First-principles data

La<sub>2</sub>Zn<sub>2</sub>AsSbO<sub>2</sub> in No. 99, cadmium substitutional on zinc, 1 in 8 | r2SCAN meta-GGA | lattice constant a: 4.176 Å | lattice constant c: 9.389 Å | mean distance from the doped site to its 8 nearest neighbours: 2.863 Å | change in volume per atom: 1.123 %
LaCo<sub>2</sub> in No. 227, iron substitutional on cobalt, 1 in 16 | DFT (PBEsol) | largest spin moment on one atom: 2.074 μB
(100)-oriented FeCoPd<sub>2</sub> surface in No. 139, 7.5 Å film | PBEsol+DMFT | computed band gap: 0.00 eV
MnRu2Sb in Fm-3m, Co substituting for Mn, 1 in 8 | revTPSS (remark: doubtful: it includes the strain energy of another functional's geometry) | substitution energy: 0.76 eV
(10-11)-oriented GaGeSb surface in No. 166, 14.5 Å film | SevenNet-l3i5 (machine-learned potential) | surface energy: 0.44 J/m2
(110)-oriented Ti<sub>5</sub>CN<sub>4</sub> surface in No. 139, 6.3 Å film | TM | work function: 3.02 eV
2H-ScCuO<sub>2</sub>, mercury substitutional on copper, 1 in 8 | evGW0@r2SCAN (remark: doubtful) | computed widest gap near the Fermi level: 1.139 eV [observed: undoped ScCuO2 (phase not stated): optical gap = 3.3 eV]
(001)-oriented Au<sub>8</sub>In<sub>2</sub>Ge surface in No. 71, 17.7 Å film | DFT-LDA | density of states within about 0.2 eV of the Fermi level: 0.330 states/eV per atom
SrRh<sub>2</sub>B<sub>2</sub>N in No. 139 | AM05 | density of states within about 0.4 eV of the Fermi level: 0.305 states/eV per atom
LiLuSTe in P3m1, (11-20) surface, 12.2 Å film | HSE06 hybrid DFT | ionization potential: 5.56 eV
MoRh<sub>3</sub>Al<sub>2</sub> in No. 123, iron substitutional on rhodium (13-fold site), 1 in 12 | HSE06 hybrid DFT | density of states within about 0.4 eV of the Fermi level: 0.211 states/eV per atom
AgAl<sub>5</sub> in No. 123, gallium substitutional on aluminum (site 1 of 3), 1 in 20 | HSE06 hybrid DFT | density of states within about 0.4 eV of the Fermi level: 0.323 states/eV per atom
CuBSTe in No. 24 | HSE06 hybrid DFT | formation energy: -0.15 eV/atom
Zr<sub>8</sub>Sn, (110) film, about 14 Å thick ({100} on the underlying cubic axes), with Sc for the outermost Zr | HSEsol | work function: 3.36 eV
BiTeS<sub>2</sub>O in No. 129, neutral oxygen vacancy, 40-atom cell | DFT (PBEsol) | density of states within about 0.4 eV of the Fermi level: 0.220 states/eV per atom
(11-20)-oriented V<sub>4</sub>AuAsN<sub>2</sub> surface in No. 187, 4.5 Å film | DFT (PBEsol) | density of states within about 0.2 eV of the Fermi level: 0.893 states/eV per atom